{"formula": "CdCs2F4", "sg": "I4/mmm", "xc": "r2SCAN", "principal EFG component Vzz at the Cs site [×10²¹ V/m²]": -1.87, "(Vxx − Vyy)/Vzz at the Cs site": 0.00, "magnitude of CQ(Cs) [MHz]": 0.155, "highest pure quadrupole resonance frequency of cesium [MHz]": 0.033, "principal EFG component Vzz at the Cd site [×10²¹ V/m²]": -4.25, "(Vxx − Vyy)/Vzz at the Cd site": 0.00}
{"formula": "Rh4NbMg3", "sg": "I4/mmm", "xc": "r2SCAN", "remark": "metallic, and in good metals electrons carry most of the heat", "bulk modulus divided by modulus of rigidity": 1.95, "compressional wave velocity [km/s]": 5.69, "vt [km/s]": 3.14, "Debye velocity [km/s]": 3.49, "Debye temperature TD [K]": 422, "κL,min [W m⁻¹ K⁻¹]": 1.1}
{"formula": "Cr2NbP", "sg": "Cmcm", "xc": "r2SCAN", "C11 [GPa]": 223, "C12 [GPa]": 92.0, "C13 [GPa]": 119, "C22 [GPa]": 306, "C23 [GPa]": 83.7, "C33 [GPa]": 230}
{"formula": "Sn2Ag2Te3", "sg": "P21/c", "xc": "r2SCAN+rVV10", "DOS(EF) [per eV per atom]": 0.050}